Calculated properties

Calculations on the Al(N,N'-dimethylacetamidinate)Cl2 fragment on Al/Co-terminated CoAl(110) (Me-amd: N,N'-dimethylacetamidinate) with r2SCAN+rVV10//rev-vdW-DF2 (remark: the same calculation in rev-vdW-DF2 missed its lab check; the slab's lower magnetic state isn't used) yield an adsorption energy (negative if bound) of -2.35 eV and a formation energy (against Al(s), CH4(g), NH3(g), HCl(g) and H2(g)) of -0.96 eV.

With r2SCAN+rVV10//rev-vdW-DF2, we obtain for Ru(10-11) with adsorbed CH2NH (remark: the same calculation in rev-vdW-DF2 missed its lab check) an adsorption energy (negative if bound) of -2.70 eV and a formation energy (against CH4(g), NH3(g) and H2(g)) of -0.01 eV.

Calculations on BF3 adsorbed on bare Cu(111) (coverage 1.14 per nm², intact) with r2SCAN+rVV10 (remark: this method missed its lab check) yield an adsorption energy (negative if bound) of -0.28 eV.

With ωB97M-V//r2SCAN+rVV10, we obtain for SiPh(OMe)3 adsorbed on amorphous HfO2 with 6.7 OH per nm² (coverage 0.42 per nm², intact) (remark: not checked against measurements; one small patch, and a learned potential made the glass) an adsorption energy (negative if bound) of -1.72 eV.

With ωB97M-V//r2SCAN+rVV10, we obtain for Hf(OiPr)4 adsorbed on hydroxylated anatase TiO2(001), with 4.7 terminal OH per nm² (adsorbed as the whole molecule, 0.39 per square nanometre) (remark: not checked against measurements; distant slab atoms move, so it may depend on the cell's size; the real surface's reconstruction is left out; counts from the monomer, though the vapour can be largely dimers) an adsorption energy (negative if bound) of -3.20 eV.

Calculations on Hf(NMe2)4 adsorbed on hydroxylated rutile SnO2(110), with 4.7 terminal OH and 4.7 bridging OH per nm² (coverage 0.78 per nm², intact) with r2SCAN+rVV10 (remark: not checked against measurements; the gap nearly closes, so it's sensitive to the cell and method; depends on the slab's thickness; at best metastable, as a reacted form is lower in r2SCAN+rVV10) yield an adsorption energy (negative if bound) of -1.01 eV.

With RPBE//rev-vdW-DF2, we obtain for EtCpH adsorbed on Si-terminated NiSi2(111) (EtCpH: 1-ethylcyclopentadiene) (remark: the same calculation in rev-vdW-DF2 missed its lab check) an adsorption energy (negative if bound) of -0.21 eV and a formation energy (against CH4(g) and H2(g)) of 7.74 eV.

With rev-vdW-DF2, we obtain for Co(CO)3(NO) on Si-precovered (16.1 nm⁻²), Si-terminated CoSi2(111) (periodic surface cell of 1.12 square nanometres) (remark: this method missed its lab check on clean surfaces) an adsorption energy (negative if bound) of -0.78 eV.